## Sr$_3$VAsO$_8$ (R3m, #160)
DFT-PBEsol results
remark: doubtful: the cell and its end members may not have kept one structure
energy of mixing from Sr3V2O8 and Sr3As2O8 in the R-3m structure: -0.409 meV/atom